Q: What does strained cells' levels (r2SCAN, without spin-orbit coupling) give for tetragonal Cd2SiS4 in I-4, tetragonal (temperature: 600, bands: hse06, carriers: holes, doping: 19)?
A: The holes' deformation potential is 1.4 eV.

Q: What does strained cells' levels (r2SCAN, without spin-orbit coupling) give for Zn3SeS2 in Cc (temperature: 900, bands: hse06, carriers: holes, doping: 19)?
A: The holes' deformation potential is 1.9 eV.

Q: What does strained cells' levels (r2SCAN, without spin-orbit coupling) give for tetragonal BaWO4?
A: The holes' deformation potential is 0.9 eV.

Q: What does strained cells' levels (r2SCAN, without spin-orbit coupling) give for tetragonal LaAgOSe in P4/nmm, tetragonal?
A: The holes' deformation potential is 1.7 eV.